Computed values

Formula & Space group & Functional & Remark & Calculated E$_{g}$ [eV] & observed \\
\hline
cubic BaF$_{2}$ & - & evGW@r2SCAN & doubtful: differences from other cells or methods may come from unequal k-meshes, smearings or other settings & 10.90 & band gap 11.0 eV (cubic fluorite) \\
Ti4C3N & Cmmm & HSE06 & - & 0.00 & - \\